H-saturated Si(111) (one H bonded to each top Si atom) after 1.7 HF per nm² have been adsorbed (1.15 nm² supercell) was studied in r²SCAN+rVV10 (remark: a rebuilt layer, which a real surface needn't reach; this method missed its lab check on level shifts), where its vacuum-level shift ΔE$_{vac}$ from the unmodified surface, with the slab-interior potential as reference equals 0.26 eV. GaN(0001), with OH on three in four of the top Ga atoms and H2O on the rest, after replacing 8.6 OH per nm² by Cl (1.05 nm² cell) was studied in HSE06//r²SCAN+rVV10 (remark: a rebuilt layer, which a real surface needn't reach; the polar slab has an unscreened field; the starting surface has a lower form), where its vacuum-level shift ΔE$_{vac}$ from the unmodified surface, with the slab-interior potential as reference equals 1.11 eV. Within r²SCAN+rVV10, hydroxyl-terminated monoclinic-phase HfO$_2$(001) carrying 7.6 bridging OH groups per nm², after 7.6 OH groups per nm² were each replaced by one Br (1.05 nm² supercell) is found to have a vacuum-level shift ΔE$_{vac}$ from the unmodified surface, with the slab-interior potential as reference of 1.25 eV. Within rev-vdW-DF2//r²SCAN+rVV10, initially bare β-Si3N4(10-10), after replacing 1.5 N per nm² by 3 Cl each (1.32 nm² cell) (remark: a rebuilt layer, which a real surface needn't reach) is found to have a vacuum-level shift ΔE$_{vac}$ from the unmodified surface, with the slab-interior potential as reference of -0.10 eV. a-Al$_2$O$_3$ with surface OH (rearranged structure) after OH → Cl exchange at 0.9 sites/nm² (1.11 nm² supercell) was studied in HSE06//r²SCAN+rVV10 (remark: one patch of a glass that a learned potential made), where its vacuum-level shift ΔE$_{vac}$ from the unmodified surface, with the slab-interior potential as reference equals 0.31 eV. initially clean anatase TiO$_2$(101) after substitution of 3.4 O atoms per nm², each by 2 Br (1.16 nm² supercell) was studied in r²SCAN+rVV10, where its vacuum-level shift ΔE$_{vac}$ from the unmodified surface, with the slab-interior potential as reference equals 1.10 eV. a rearranged bare (010)-oriented beta-Ga$_2$O$_3$ surface that has adsorbed 5.1 × 10¹⁴ HBr molecules/cm² (1.37 nm² supercell) was studied in rev-vdW-DF2//r²SCAN+rVV10 (remark: a rebuilt layer, which a real surface needn't reach), where its vacuum-level shift ΔE$_{vac}$ from the unmodified surface, with the slab-interior potential as reference equals -0.52 eV. the initially clean (10$\bar{1}$0) facet of wurtzite-phase ZnO with HCl adsorbed to an areal density of 6.0 × 10¹⁴ cm⁻² (1.34 nm² supercell) was studied in HSE06//r²SCAN+rVV10, where its vacuum-level shift ΔE$_{vac}$ from the unmodified surface, with the slab-interior potential as reference equals 1.55 eV. Within HSE06//r²SCAN+rVV10, initially bare GaAs(110), after adsorbing 11.8 Cl per nm² (1.35 nm² cell) (remark: a rebuilt layer, which a real surface needn't reach; r2SCAN+rVV10 missed its lab check on level shifts) is found to have a vacuum-level shift ΔE$_{vac}$ from the unmodified surface, with the slab-interior potential as reference of 1.37 eV. Within RPBE//r²SCAN+rVV10, OH-bearing a-SiO$_2$ + 5.5 HF(ads)/nm² in a rearranged geometry (1.45 nm² supercell) (remark: a rebuilt layer, which a real surface needn't reach; one patch of a glass that a learned potential made) is found to have a vacuum-level shift ΔE$_{vac}$ from the unmodified surface, with the slab-interior potential as reference of 0.49 eV. surface-hydroxylated hexagonal La$_2$O$_3$(0001) with a rearranged, OH-bearing structure, after replacement of 2.5 × 10¹⁴ OH/cm² with Cl (1.20 nm² supercell) was studied in rev-vdW-DF2//r²SCAN+rVV10, where its vacuum-level shift ΔE$_{vac}$ from the unmodified surface, with the slab-interior potential as reference equals 1.21 eV. the initially bare MgO(100) surface at HBr coverage of 2.8 nm⁻² (1.41 nm² supercell) was studied in rev-vdW-DF2//r²SCAN+rVV10 (remark: a rebuilt layer, which a real surface needn't reach), where its vacuum-level shift ΔE$_{vac}$ from the unmodified surface, with the slab-interior potential as reference equals 1.80 eV. Within rev-vdW-DF2//r²SCAN+rVV10, hydroxyl-terminated monoclinic-phase ZrO$_2$($\bar{1}$11) carrying 4.5 bridging OH groups per nm², after 1.5 OH groups per nm² were each replaced by one Br (1.33 nm² supercell) is found to have a vacuum-level shift ΔE$_{vac}$ from the unmodified surface, with the slab-interior potential as reference of 0.68 eV. OH-bearing a-InGaZnO$_4$ + 1.7 HF(ads)/nm² in a rearranged geometry (1.16 nm² supercell) was studied in rev-vdW-DF2//r²SCAN+rVV10 (remark: a rebuilt layer, which a real surface needn't reach; one patch of a glass that a learned potential made), where its vacuum-level shift ΔE$_{vac}$ from the unmodified surface, with the slab-interior potential as reference equals 0.02 eV. 4H-SiC(0001), with one H on each top Si atom, after adsorbing 6.1 HCl per nm² (0.98 nm² supercell) was studied in HSE06//r²SCAN+rVV10 (remark: a rebuilt layer, which a real surface needn't reach; on the hexagonally stacked one of this polytype's two terraces; r2SCAN+rVV10 missed its lab check on level shifts), where its vacuum-level shift ΔE$_{vac}$ from the unmodified surface, with the slab-interior potential as reference equals 0.19 eV. Within RPBE//r²SCAN+rVV10, AlN(10-10), with one OH on each top Al and one H on each top N, after replacing 4.3 OH per nm² by Cl (0.93 nm² supercell) (remark: the starting surface has a lower form) is found to have a vacuum-level shift ΔE$_{vac}$ from the unmodified surface, with the slab-interior potential as reference of 1.10 eV.